First-principles data

formula; symmetry; system; functional; phonon frequency below which 50% of the heat is carried for a grain size of 100 nm [cm⁻¹]; phonon frequency below which 90% of the heat is carried for a grain size of 100 nm [cm⁻¹]
monoclinic hafnium tetrafluoride; -; at 300 K; r²SCAN; 61; 193
Cs3Sc2Cl9; R-3c; at 300 K; r²SCAN+rVV10; 34; 250
SmEr3S6; P2_1/m; at 300 K; r²SCAN; 58; 112
InO(OH) (indium oxyhydroxide); Pmn2_1; at 600 K; r²SCAN; 95; 194
SrMnSi2O6; C2/c; at 600 K; r²SCAN+U; 103; 541
MnVSbO6; Pbcn; at 600 K; r²SCAN+U; 89; 282
MgZn2Te3; Cc; at 300 K; r²SCAN+rVV10; 42; 87
CaZn2(PO4)2; P-1; at 600 K; r²SCAN; 49; 190
Sr3Te2Se; Immm; at 600 K; r²SCAN+rVV10; 58; 102
CdO; P63mc; at 300 K; r²SCAN; 66; 154
SnSi2As4; P-42m; at 600 K; r²SCAN; 62; 146
AlVO4 (aluminum vanadate); C2/m; at 600 K; r²SCAN; 132; 466
BaGeSi3O9; P-6c2; at 300 K; r²SCAN; 116; 330
CrSiF6; P-1; at 600 K; r²SCAN+U; 75; 663
Fe(SeO3)F; P2_1/c; at 600 K; r²SCAN+U; 62; 270
MgGaON; Pca2_1; at 300 K; r²SCAN; 141; 277
MnSeO4 (manganese selenate); Cmcm; at 300 K; r²SCAN+U; 77; 196
GeAsSe; C2/m; at 600 K; r²SCAN+rVV10; 59; 117
SrAu2S2; I4_1/amd; at 300 K; r²SCAN+rVV10; 39; 88
Ca3VN3; Cmcm; at 300 K; r²SCAN; 117; 276
Sn3(P2O7)2; P2_1/c; at 600 K; r²SCAN; 38; 302
LaZnAsSe; R-3m; at 300 K; r²SCAN+rVV10; 47; 90
ZnBeS2; I-42d; at 600 K; r²SCAN; 73; 211
La2SiO4Te; Pbcm; at 600 K; r²SCAN; 63; 282